DFT results

Task: estimate the RPBE ΔSCF on r2SCAN+rVV10 geometries result for a Ru atom (bonded to 7 C, and to 3 W of the surface) of intact adsorbed (2,4-dimethylpentadienyl)(ethylcyclopentadienyl)ruthenium on pristine tungsten (110) substrate (coverage 0.88 per nm²) (remark: not checked against measurements; partly dissociated, with a bond stretched by over 18%; less sure for a transition metal in a compound).
Answer: core-level Ru 3d5/2 binding-energy shift (relative to Ru bonded to 10 C in gaseous Ru(EtCp)(dmpd), after adding the adsorbate-free surface's work function) -0.89 eV

Q: What does r2SCAN ΔSCF on r2SCAN+rVV10 geometries give for a Ru atom (bonded to 8 C) of intact adsorbed RuCpEt(CO)2 on hydroxylated m-HfO2(-111) slab with 2.3 singly coordinated and 2.3 bridge-bonded OH groups per nm² of surface (coverage 0.76 per nm²) (remark: not checked against measurements; less sure for a transition metal in a compound)?
A: The core-level Ru 3d5/2 binding-energy shift (relative to Ru bonded to 8 C in gaseous RuCpEt(CO)2) is 0.01 eV, the initial-state part of the Ru 3d5/2 shift (relative to Ru bonded to 8 C in gaseous RuCpEt(CO)2) is 1.01 eV and the final-state (screening) part of the Ru 3d5/2 shift (relative to Ru bonded to 8 C in gaseous RuCpEt(CO)2) is -1.00 eV.